Calculated properties

| crystal | case | method | remark | potential energy with respect to the substrate at rest and the projectile at infinite separation [eV] |
|---|---|---|---|---|
| aminated monoclinic HfO2(001) with 3.8 bridging NH2 per 100 Å² and 3.8 bridging OH per 100 Å² | one impact of a neutral 25 eV Ar atom, incident along the normal, aimed at a point 0.1 Å from the highest Hf atom, on a line that passes 1.90 Å from H 1.2 Å above the top and 1.82 Å from N 0.4 Å above the top, slab at 0 K, at the moment of the greatest force on the projectile | RPBE on r²SCAN geometries | not checked against measurements; one trajectory, not a mean | 19.91 |
| bare Si(100)-p(2×2) surface with asymmetric dimers | one impact of a neutral 12 eV H atom, incident along the normal, on a line that passes 1.79 Å from Si at the top and 0.84 Å from Si 1.4 Å below the top, slab at 0 K, at the moment of the greatest force on the projectile | RPBE on r²SCAN geometries | not checked against measurements; one trajectory, not a mean | 2.56 |
| amorphous SiO2 with 1.4 free OH per nm² | one impact of a neutral 25 eV Kr atom, incident along the normal, aimed at a point 0.1 Å from the highest Si atom, on a line that passes 1.28 Å from O at the top and 1.96 Å from H 0.1 Å above the top, slab at 0 K, at the moment of the greatest force on the projectile | r²SCAN+rVV10 on r²SCAN geometries | not checked against measurements; one trajectory, not a mean; a learned potential made the glass | 10.63 |
| β-Si3N4(0001) carrying 6.0 NH2 and 6.0 NH per nm² and 5.3 nm⁻² of added HCl | one impact of a neutral 50 eV Ar atom, incident along the normal, aimed at a point 0.1 Å from the highest Si atom, on a line that passes 1.22 Å from H 4.1 Å above the top and 0.33 Å from H 3.1 Å above the top, slab at 0 K, at the moment of the greatest force on the projectile | PBEsol on r²SCAN geometries | not checked against measurements; one trajectory, not a mean | 9.56 |
| α-Al2O3(0001), hydroxylated (bridging OH: 15.3 per nm²) | one impact of a neutral 50 eV Ar atom, incident along the normal, on a line that passes 1.44 Å from H 0.8 Å above the top and 0.95 Å from O at the top, slab at 0 K, at the moment of the greatest force on the projectile | RPBE on r²SCAN geometries | not checked against measurements; one trajectory, not a mean | 13.12 |